[rev-vdW-DF2] Ti(N(CH3)2) adsorbed on Si-terminated TiSi(210) (axes b < c < a): shortest adsorbate-surface Ti-Ti bond length = 2.48 Å, shortest interfacial Ti–Si bond, adsorbate Ti to surface Si = 2.73 Å, shortest interfacial N–Ti bond, adsorbate N to surface Ti = 2.17 Å, length of the Ti–N bond in the adsorbed state = 2.06 Å, length of the C–N bond in the adsorbed state = 1.47 Å
[rev-vdW-DF2] TiCl2 adsorbed on Al-terminated Al3Ti(110): shortest adsorbate-surface Ti-Ti bond length = 2.61 Å, shortest interfacial Ti–Al bond, adsorbate Ti to surface Al = 2.84 Å, shortest interfacial Cl–Al bond, adsorbate Cl to surface Al = 2.51 Å, length of the Ti–Cl bond in the adsorbed state = 2.33 Å
[rev-vdW-DF2] atomic Ti adsorbed on Al-terminated γ-TiAl(110): shortest adsorbate-surface Ti-Ti bond length = 2.43 Å, shortest interfacial Ti–Al bond, adsorbate Ti to surface Al = 2.74 Å
[rev-vdW-DF2] TiF on the Si/Ti-terminated (0001) surface of Ti5Si3: shortest adsorbate-surface Ti-Ti bond length = 2.52 Å, shortest interfacial Ti–Si bond, adsorbate Ti to surface Si = 2.61 Å, shortest interfacial F–Ti bond, adsorbate F to surface Ti = 2.03 Å, length of the Ti–F bond in the adsorbed state = 2.01 Å
[rev-vdW-DF2] TiCpNCl2 adsorbed on N/Ti-terminated TiN(100): shortest adsorbate-surface Ti-Ti bond length = 3.22 Å, shortest interfacial Cl–Ti bond, adsorbate Cl to surface Ti = 2.63 Å, shortest interfacial N–Ti bond, adsorbate N to surface Ti = 1.85 Å, longest intra-adsorbate Ti-C bond length = 2.46 Å, longest C-C bond length in the adsorbate = 1.43 Å, length of the Ti–Cl bond in the adsorbed state = 2.39 Å